Calculated properties

clean Ru(0001), reaction Hf(NMe2)4 → Hf(NMe2)3* + NMe2* (Hf(NMe2)4 = tetrakis(dimethylamido)hafnium) at a full inhibitor layer of 1-hexene (bound by BuCHCH2 → C6H11* + ½ H2; 4.4 per nm²), less one molecule per cell,, A = 1.57 nm², P = 10 Pa by transition-state theory on r2SCAN+rVV10 (remark: not checked against measurements; a structure isn't fully relaxed; from a constrained structure, not a true saddle; the inhibitors move aside, over an unknown barrier; with estimated vibrations) => log10 of the first-order pre-exponential factor for reaction of the adsorbed species in s⁻¹ at 250 °C 8.6, log10 of the rate constant from the adsorbed state in s⁻¹ at 250 °C -14.3
OH-terminated amorphous SiO$_{2}$ (4.1 OH nm⁻²), HfCl4 adsorbed on a full inhibitor layer of bis(dimethylamino)dimethylsilane (bound by SiMe2(NMe2)2 + H* → SiC4H12N* + C2H7N; 2.1 per nm²), slab cell with a surface area of 1.45 nm² by transition-state theory on r2SCAN+rVV10 (remark: not checked against measurements; one patch of a glass that a learned potential made; the slab has a lower form; with estimated vibrations) => log10(ν$_{des}$ / s⁻¹) for desorption of the intact molecule at 250 °C 17.4
clean Cu(111), reaction [C4H9S]* + Si(NCO)4 → NCO* + [C4H9S]Si(NCO)3 at a full inhibitor layer of butanethiol (bound by BuSH → C4H9S* + ½ H2; 6.1 per nm²), less one molecule per cell,, A = 1.48 nm², P = 10 Pa by transition-state theory on r2SCAN+rVV10 (remark: not checked against measurements; with estimated vibrations) => log10 of the net rate per site in s⁻¹ at 150 °C, ignoring competing reactions -18.2, log10 of the net rate per site in s⁻¹ at 250 °C, ignoring competing reactions -15.2, log10 of the net rate per site in s⁻¹ at 350 °C, ignoring competing reactions -13.0
OH-terminated amorphous HfO$_{2}$ (6.7 OH nm⁻²), reaction O-H* + GaMe3 → O-GaMe2* + CH4 (GaMe3 = trimethylgallium) at a full inhibitor layer of butanethiol (bound by BuSH + OH* → C4H9S* + H2O; 3.3 per nm²), A = 1.19 nm², P = 10 Pa by transition-state theory on ωB97M-V//r2SCAN+rVV10 (remark: not checked against measurements; one patch of a glass that a learned potential made; with estimated vibrations) => log10 of the net rate per site in s⁻¹ at 150 °C, ignoring competing reactions -5.7, log10 of the net rate per site in s⁻¹ at 250 °C, ignoring competing reactions -5.2, log10 of the net rate per site in s⁻¹ at 350 °C, ignoring competing reactions -4.8
OH-terminated amorphous Al$_{2}$O$_{3}$ (7.2 OH nm⁻²), bis(acetylacetonato)dioxomolybdenum adsorbed, slab cell with a surface area of 2.22 nm² by r2SCAN+rVV10 (remark: includes a surface proton's move; one patch of a glass that a learned potential made; the slab has a lower form) => shortest distance from the molecule's O to the surface's Al 1.89 angstrom, shortest distance from the molecule's O to the surface's H 2.28 angstrom, relative lengthening of the molecule's most elongated Mo-O bond upon adsorption 3 %, Bader net charge of the adsorbate -0.01 e
bare TiN(100) surface, reaction [C3H5O]* + Ru(tmm)(CO)3 → [C3H5O]Ru(tmm)(CO)2* + CO (Ru(tmm)(CO)3 = tricarbonyl(trimethylenemethane)ruthenium) at a full inhibitor layer of acetone (bound by acetone → C3H5O* + ½ H2; 3.4 per nm²), less one molecule per cell,, A = 1.78 nm², P = 10 Pa by transition-state theory on rev-vdW-DF2//r2SCAN+rVV10 (remark: not checked against measurements; with estimated vibrations) => Arrhenius parameter E$_{a}$ for the rate constant from the adsorbed state at 250 °C 1.47 eV, log10 of the rate constant from the adsorbed state in s⁻¹ at 250 °C -1.1, log10 of the reverse rate constant in s⁻¹ at 250 °C 8.8, base-10 logarithm of the reactive sticking coefficient, 250 °C -14.2
clean W(110), reaction C11H26NSi* → C8H17* + C3H9NSi* at a full inhibitor layer of (dimethylamino)dimethyl(octyl)silane (bound by SiMe2(nOct)(NMe2) → SiC11H26N* + CH3*; 1.3 per nm²), slab cell with a surface area of 1.48 nm² by RPBE//r2SCAN+rVV10 (remark: r2SCAN+rVV10 missed its lab check on layers' densities and losses; an unconfirmed saddle; the saddle may be that of another motion) => activation energy 0.47 eV
clean Pt(111), reaction Hf(NMe2)4 → C8H23HfN4* + H* (by C-H scission; Hf(NMe2)4 = tetrakis(dimethylamido)hafnium) at a full inhibitor layer of butanal (bound by butanal → C4H7O* + ½ H2; 5.4 per nm²), less one molecule per cell,, A = 1.67 nm², P = 10 Pa by transition-state theory on optB88-vdW//r2SCAN+rVV10 (remark: not checked against measurements; the reference layer relaxed to a lower form; with estimated vibrations) => Arrhenius parameter E$_{a}$ for the rate constant from the adsorbed state at 250 °C 0.87 eV, log10 of the rate constant from the adsorbed state in s⁻¹ at 250 °C 0.8, base-10 logarithm of the reactive sticking coefficient, 250 °C -10.4